First-principles data

When an interstitial Cu atom (Cuᵢ) in corundum (alumina) (charge state +1) is calculated with r2SCAN meta-GGA (remark: such values missed their lab check, which had only other elements), the average change in aluminum 2p binding energy from its perfect-crystal value for 2 atoms 2.2 Å from the defect center (initial-state approximation) is 0.64 eV and the average change in aluminum 2p binding energy from its perfect-crystal value for 6 atoms 2.8 Å from the defect center (initial-state approximation) is 0.51 eV.